Computed values

We ran DFT (r2SCAN) on YbIn2O4 (C2/m) (on the lattice of YbFe2O4) and found that its average nearest-neighbor distance is 1.978 Å and its average distance from the In site to its 5 nearest neighbors is 2.038 Å. We ran DFT (r2SCAN) on TiScBr6 (R-3) (on the lattice of TiGaBr6) and found that its average nearest-neighbor distance is 2.580 Å and its average distance from the Sc site to its 6 nearest neighbors is 2.643 Å. When VNb2Mn3 (I4/mmm) (on the lattice of TaNb2Mn3) is calculated with DFT (r2SCAN), the average nearest-neighbor distance is 2.626 Å and the average distance from the V site to its 8 nearest neighbors is 2.626 Å. When ZrNiSi (P63mc) (on the lattice of ZrPdSi) is calculated with DFT (r2SCAN), the average nearest-neighbor distance is 2.576 Å and the average distance from the Ni site to its 7 nearest neighbors is 2.600 Å. We ran DFT (r2SCAN) on Au3Bi3Te5Se (Cm) and found that its average nearest-neighbor distance is 2.784 Å, its cell parameter a is 8.268 Å, its b is 12.87 Å, its unit cell dimension c is 7.706 Å, its lattice angle β of the conventional cell is 114.3 degrees and its average distance from the Au site to its 6 nearest neighbors is 3.055 Å. We ran DFT (r2SCAN) on InAlN2 (Pca21) (on the lattice of GaAlN2) and found that its average nearest-neighbor distance is 1.851 Å and its average distance from the In site to its 4 nearest neighbors is 2.061 Å. We ran HSE06+D3 on stibnite antimony sulfide (+0.75% shear strain between [001] and [010]) and found that its average nearest-neighbor distance is 2.485 Å, its d_min(Sb–first shell) is 2.447 Å and its maximum distance from Sb to its first-shell neighbors is 2.825 Å. We ran DFT (PBEsol) on MgLi3 (Pm-3m) (on the lattice of MgGa3) and found that its average nearest-neighbor distance is 2.930 Å and its average distance from the Li site to its 12 nearest neighbors is 2.930 Å. We ran DFT (r2SCAN) on Hf2S2TeSe (Imm2) (on the lattice of Re2S2TeSe) and found that its average nearest-neighbor distance is 2.525 Å and its average distance from the Hf site to its first coordination shell is 2.749 Å. We ran DFT (r2SCAN) on YB6 (Pm-3m) (+2% biaxial strain in the (110) plane, other dimensions held) and found that its average nearest-neighbor distance is 1.847 Å, its d_min(B–first shell) is 1.647 Å and its maximum distance from B to its first-shell neighbors is 1.765 Å. We ran DFT (PBEsol) on CaMnPH (P63mc) (on the lattice of CaCdPH) and found that its average nearest-neighbor distance is 2.141 Å and its average distance from the Mn site to its first coordination shell is 1.784 Å. We ran DFT (PBEsol) on Cr5Ir (P4/mmm) (+3% biaxial strain in the (001) plane, other dimensions held) (remark: doubtful) and found that its average nearest-neighbor distance is 2.483 Å, its d_min(Cr–first shell) is 2.439 Å and its maximum distance from Cr to its first-shell neighbors is 2.901 Å. When BaRh3Zn2 (P6/mmm) (-3.6% biaxial strain in the (0001) plane, other dimensions held) is calculated with DFT (r2SCAN), the average nearest-neighbor distance is 2.624 Å, the d_min(Ba–first shell) is 3.130 Å and the maximum distance from Ba to its first-shell neighbors is 3.356 Å. We ran DFT (r2SCAN) on Y3Ga3Zn2N2 (R-3m) (on the lattice of Y3Sc3Zn2N2) and found that its average nearest-neighbor distance is 2.235 Å and its average distance from the Ga site to its 2 nearest neighbors is 2.533 Å. We ran DFT (r2SCAN) on Nb3Ru6AlNi2 (Immm) (on the lattice of Nb3Ru6Ti2Al) and found that its average nearest-neighbor distance is 2.659 Å and its average distance from the Ni site to its 8 nearest neighbors is 2.705 Å. We ran DFT (r2SCAN) on ZrVMoN3 (I4mm) (on the lattice of ZrTiMoN3) (remark: doubtful: the cells may be in different spin or electronic states, so their differences needn't come from the stated change) and found that its average nearest-neighbor distance is 2.103 Å and its average distance from the V site to its 6 nearest neighbors is 2.201 Å. We ran DFT (r2SCAN) on WPt5 (P4/mmm) (on the lattice of CrPt5) and found that its average nearest-neighbor distance is 2.741 Å and its average distance from the W site to its 12 nearest neighbors is 2.734 Å. When RbLaSe2 (R-3m) (on the lattice of RbLaS2) is calculated with hybrid DFT (HSE06), the average nearest-neighbor distance is 3.056 Å and the average distance from the Se site to its 3 nearest neighbors is 2.966 Å. When Sc5HfLi4 (P4/mmm) (on the lattice of Sc5HfCu4) is calculated with DFT (r2SCAN), the average nearest-neighbor distance is 2.852 Å and the average distance from the Li site to its 8 nearest neighbors is 2.834 Å. We ran DFT (r2SCAN) on RuCu3Al6 (P3m1) (+2.4% shear strain between [1-100] and [0001]) and found that its average nearest-neighbor distance is 2.470 Å, its d_min(Ru–first shell) is 2.426 Å and its maximum distance from Ru to its first-shell neighbors is 2.856 Å. When NiPt3O8 (P-3m1) (+2.25% biaxial strain in the (0001) plane, other dimensions held) is calculated with r²SCAN+rVV10, the average nearest-neighbor distance is 1.979 Å, the d_min(Ni–first shell) is 1.941 Å and the maximum distance from Ni to its first-shell neighbors is 1.941 Å. We ran DFT (PBEsol) on Ag3VF7 (Cm) (on the lattice of Ag3MnF7) and found that its average nearest-neighbor distance is 1.968 Å and its average distance from the V site to its 6 nearest neighbors is 1.849 Å. When MnRu2PtNi4 (P4/mmm) (on the lattice of MnFe2PtNi4) is calculated with DFT (PBEsol), the average nearest-neighbor distance is 2.508 Å and the average distance from the Ru site to its 12 nearest neighbors is 2.531 Å. We ran hybrid DFT (HSE06) on Sn4SO7 (R3) (+3% shear strain between [0001] and [1-100]) and found that its average nearest-neighbor distance is 2.105 Å, its d_min(S–first shell) is 2.380 Å and its maximum distance from S to its first-shell neighbors is 2.383 Å.